DFT results

DFT-LDA gives PdNi3SiGe3 (Pm) (+3.6% uniaxial strain along [100]) a theoretical E_gap of 0.00 eV.
GGA-PBE gives PtGe3SeSTe2 (Pm) a theoretical E_gap of 0.00 eV.